Crystal & Space group & Case & Theory & Remark & Result & experiment \\
\hline
monoclinic InN$_{7}$Sc$_{5}$Y & Cm, #8 & neutral v$_{Sc}$ (site 4 of 5), 28 atoms per supercell & HSE & doubtful: the moment doesn't fit the electron count, so bands are partly filled on this k-mesh & calculated max. energy gap near E$_{F}$ 1.293 eV; calculated HOMO-LUMO gap 0.000 eV; net spin magnetization integrated over the cell 2.666 Bohr magnetons; maximum site-projected spin moment 0.619 Bohr magnetons & - \\
cubic HfMg$_{4}$O$_{8}$Sn & F-43m, #216 & Sb$_{Sn}$, 1-in-4 replacement & HISS & - & calculated max. energy gap near E$_{F}$ 3.574 eV; calculated HOMO-LUMO gap 1.307 eV; net spin magnetization integrated over the cell 1 Bohr magnetons; maximum site-projected spin moment 0.147 Bohr magnetons & - \\
orthorhombic AlGa$_{4}$InP$_{6}$ & Pmm2, #25 & neutral v$_{Ga}$ (site 2 of 4), 24 atoms per supercell & HSE & - & calculated max. energy gap near E$_{F}$ 1.608 eV; calculated HOMO-LUMO gap 0.000 eV & - \\
YSc4AlN6 & P2/m & - & DD-r²SCANH & - & calculated max. energy gap near E$_{F}$ 1.230 eV; calculated HOMO-LUMO gap 1.230 eV & - \\
orthorhombic Al$_{2}$As$_{3}$In$_{3}$P$_{2}$ & Imm2, #44 & neutral v$_{As}$ (next to 2 Al and 2 In), 30 atoms per supercell & HSE & - & calculated max. energy gap near E$_{F}$ 0.960 eV; calculated HOMO-LUMO gap 0.000 eV & - \\
cubic BAs & F-43m & Ni substituting for B, 1 in 27 & CAM-B3LYP & doubtful & calculated max. energy gap near E$_{F}$ 0.716 eV; net spin magnetization integrated over the cell 0.500 Bohr magnetons; maximum site-projected spin moment 0.377 Bohr magnetons & undoped BAs (cubic, F-43m): band gap = 1.81 eV \\
half-Heusler BiNiSc & F-43m, #216 & Sb$_{Bi}$, 1-in-8 replacement & HSE & - & calculated max. energy gap near E$_{F}$ 0.290 eV; calculated HOMO-LUMO gap 0.290 eV & - \\
Sn2Ge2STe3 & R3m & neutral Ge vacancy (next to 3 S and 3 Te), 32-atom cell & DFT-LDA & - & calculated max. energy gap near E$_{F}$ 0.535 eV; calculated HOMO-LUMO gap 0.000 eV & - \\
rhombohedral MgSe$_{5}$Te$_{2}$Zn$_{6}$ & R3m, #160 & neutral v$_{Se}$ (site 1 of 5), 42 atoms per supercell & HSE & - & calculated max. energy gap near E$_{F}$ 1.226 eV; calculated HOMO-LUMO gap 1.226 eV & - \\
tetragonal MoO$_{4}$Sr & - & Gd$_{Sr}$, 1-in-4 replacement & SCAN+rVV10 & - & calculated max. energy gap near E$_{F}$ 3.585 eV; calculated HOMO-LUMO gap 0.000 eV & - \\
rhombohedral CaO$_{6}$TeZn$_{2}$ & R3, #146 & Cu$_{Zn}$ (site 1 of 2), 1-in-8 replacement & r²SCAN+rVV10 & - & calculated max. energy gap near E$_{F}$ 1.133 eV; calculated HOMO-LUMO gap 1.133 eV & - \\
orthorhombic Pb$_{3}$Se$_{4}$Sn & Pmn2$_{1}$, #31 & - & HSE12s & - & calculated max. energy gap near E$_{F}$ 0.586 eV; calculated HOMO-LUMO gap 0.586 eV & - \\